Computed values

- CaZn2Al2 (I4/mmm), wavelength: 633, thickness: 10: PBEsol CIE 1976 a,b chroma 6, solar absorptivity of a planar surface 36 %, luminous transmittance T_lum at a film thickness of 10 nm 16 %, hyperbolic window width ΔE 0.00 eV
- Li2PdPt (P-6m2), wavelength: 633, thickness: 10: PBE CIE 1976 a,b chroma 4, solar absorptivity of a planar surface 37 %, visible light transmittance of a film 10 nm thick 48 %, hyperbolic window width ΔE 1.19 eV, ΔR between polarizations at 633 nm 41 points
- SrCdTl2 (P4/mmm), wavelength: 532, thickness: 10: PBEsol CIE 1976 a,b chroma 5, solar absorptivity of a planar surface 19 %, visible light transmittance of a film 10 nm thick 37 %, hyperbolic window width ΔE 0.00 eV, ΔR between polarizations at 532 nm 5 points
- YCuGe2 (Cmcm), wavelength: 633, thickness: 10: r2SCAN CIE 1976 a,b chroma 5, solar absorptivity of a planar surface 38 %, luminous transmittance T_lum at a film thickness of 10 nm 22 %, hyperbolic window width ΔE 0.00 eV
- ScBC (P-6m2), wavelength: 633, thickness: 10: PBEsol CIE 1976 a,b chroma 2, solar absorptivity of a planar surface 42 %, visible light transmittance of a film 10 nm thick 25 %, hyperbolic window width ΔE 0.00 eV, ΔR between polarizations at 633 nm 3 points
- Li2Pd2Sn (R-3m), wavelength: 633, thickness: 10: PBE CIE 1976 a,b chroma 12, solar absorptivity of a planar surface 29 %, luminous transmittance T_lum at a film thickness of 10 nm 47 %, hyperbolic window width ΔE 0.00 eV
- SrCdAl (Imma), wavelength: 300, thickness: 10: PBE CIE 1976 a,b chroma 10, solar absorptivity of a planar surface 30 %, visible light transmittance of a film 10 nm thick 35 %, hyperbolic window width ΔE 0.00 eV, ΔR between polarizations at 300 nm 8 points
- BaSbTe2 (P4/mmm), wavelength: 633, thickness: 10: PBEsol CIE 1976 a,b chroma 11, solar absorptivity of a planar surface 35 %, visible light transmittance of a film 10 nm thick 37 %, hyperbolic window width ΔE 0.00 eV, ΔR between polarizations at 633 nm 8 points
- Ga4Al6Sn (I4/mmm), wavelength: 633, thickness: 10: PBE CIE 1976 a,b chroma 0.00, solar absorptivity of a planar surface 7 %, visible light transmittance of a film 10 nm thick 10 %, hyperbolic window width ΔE 0.00 eV, ΔR between polarizations at 633 nm 1 points, mean absorption cross section per unit volume of a small sphere in water at wavelengths from 400 to 700 nm 2.0 μm² per μm³
- CaGa3 (I41/amd), wavelength: 633, thickness: 10: r2SCAN+rVV10 CIE 1976 a,b chroma 0.00, solar absorptivity of a planar surface 41 %, visible light transmittance of a film 10 nm thick 16 %, hyperbolic window width ΔE 0.58 eV, ΔR between polarizations at 633 nm 2 points
- Ba2Pd4Sb2S (P-3m1), wavelength: 633, thickness: 10: PBEsol CIE 1976 a,b chroma 12, solar absorptivity of a planar surface 50 %, visible light transmittance of a film 10 nm thick 52 %, hyperbolic window width ΔE 0.11 eV, ΔR between polarizations at 633 nm 10 points, mean absorption cross section per unit volume of a small sphere in water at wavelengths from 400 to 700 nm 25.3 μm² per μm³
- ZrCuGeP (P4/nmm), wavelength: 633, thickness: 10: r2SCAN CIE 1976 a,b chroma 2, solar absorptivity of a planar surface 47 %, visible light transmittance of a film 10 nm thick 23 %, hyperbolic window width ΔE 0.00 eV, ΔR between polarizations at 633 nm 3 points